Computed values

monoclinic S$_3$Ti in P2$_1$/m, #11, nanosheet, 2 ML
functional: HSE06
ionization energy: 5.84 eV